crystal, symmetry, functional, result, lab value
Pd₄CuTe, "Cmcm, #63", r²SCAN, Pd 4d orbital occupancy per atom 9.4; normalized first moment of the occupied Pd 4d projected density of states about EF -2.81 eV; Cu 3d orbital occupancy per atom 9.8; normalized first moment of the occupied Cu 3d projected density of states about EF -2.10 eV; Te 5s orbital occupancy per atom 1.7; normalized first moment of the occupied Te 5s projected density of states about EF -12.56 eV, -
Pd12Au3Ge, P4/mmm, r²SCAN, magnetization M 0.03 μB per atom, -
BaZn₂Sn₂, "I4/mmm, #139", r²SCAN, CIE 1976 lightness 80; colour parameter a* -3; b* -2; chroma C* 4, -
calcium gallate (CaGa₂O₄), "Pna2₁, #33", r2SCAN shifted to the HSE06 gap, refractive index extrapolated to infinite wavelength 1.77; electronic contribution to the dielectric constant 3.12; index of refraction at 589 nm 1.79; birefringence in the long-wavelength limit 0.027; double refraction for 589 nm light 0.028; constringence 42, "CaGa2O4 (phase not stated): refractive index 1.751 (at 589 nm, least principal value)"
niobium(IV) pyrophosphate (NbP₂O₇), "P2₁, #4", r²SCAN, bulk modulus divided by modulus of rigidity 1.96; longitudinal wave speed cL 5.76 km/s; shear sound velocity 3.18 km/s; Debye sound velocity vD 3.54 km/s; Debye temperature 436 K; minimum phonon thermal conductivity 1.2 W/m·K, -
RbPtNp2S4, Cmcm, r²SCAN, normalized first moment of the occupied Np 5f projected density of states about EF -0.88 eV; S 3p orbital occupancy per atom 4.6; normalized first moment of the occupied S 3p projected density of states about EF -3.72 eV, -
CdSbS₂Br, "C2/m, #12", r²SCAN, in-plane conduction-band effective mass 0.31 m_0; electron DOS mass mde 1.2 m_0; conduction band effective density of states Nc at room temperature 3.5e+19 per cm³; energy separation between the two lowest conduction bands 0.34 eV; hole effective mass mh* 1.4 m_0; in-plane mh* 1.4 m_0, -
Ba₂YTaS₆, "R3̄m, #166", HSE, calculated minimum vertical gap between the valence and conduction bands 1.11 eV; calculated band-gap energy (incl. SOC) 1.10 eV; calculated min. direct gap (incl. SOC) 1.10 eV, -